PbSn2Si (P-6m2, #187), -2% uniaxial strain along [0001]
functional: GGA-PBEsol
lowest optical phonon at the zone centre (negative if imaginary): 15.97 cm⁻¹